Calculated properties

| Formula | Symmetry | Theory | Energy of formation [eV/atom] |
|---|---|---|---|
| CuV<sub>5</sub> | #65 | optB88-vdW | 0.1 |